Simulation summary

RuCp2 adsorbed on α-quartz SiO2(0001) with 9.7 geminal silanols per nm², coverage 0.70 per nm², intact
functional: r²SCAN+rVV10
shortest nonbonded distance from adsorbate Ru to surface H: 2.55 Å
largest change in Ru-C bond length on adsorption: 0.016 Å